Calculated properties

BiCu4O4 (No. 2)
functional: r2SCAN+rVV10
largest atomic moment: 0.54 μB
magnetisation: 0.10 T
size of the spin polarisation at Fermi level: 81 %

InGa3Se6 (No. 144)
functional: r2SCAN+rVV10
density: 5.14 g/cm³
energy above competing phases: 13 meV/atom
cohesive energy: 3.48 eV/atom

Mn2WO7 (No. 14)
functional: r2SCAN+U+rVV10
largest atomic moment: 2.53 μB
magnetisation: 0.00 T
lead of parallel spins over the best other order: -8 meV per magnetic atom

TiCoNi2Sb4 (No. 164)
functional: r2SCAN+rVV10
formation energy: -0.28 eV/atom